We ran DFT (r2SCAN) on Sc2ZrC2 (R-3m) and found that its average interband ε₂ between 800 and 2500 nm is 14.